DFT results

hydroxylated (0001) surface of wurtzite ZnO with 5.6 bridging OH groups per nm², surface Zn atom (bonded to 3 O, and to O of the adsorbate; 1.2 Å below the adsorbate-free surface's top heavy atom; one of 2 alike) beside intact adsorbed H2O2, θ = 0.92 nm⁻² by r2SCAN on r2SCAN+rVV10 geometries (remark: the slab has an unscreened polarization field; at best metastable, as a reacted form is lower; a bond of the surface opens) → Bader charge of Zn (ground state) 1.32 e, Bader charge of Zn (with the core hole, counting its charge) 1.90 e, range of the initial-state Zn 2p3/2 shifts over the like atoms (highest less lowest) 0.08 eV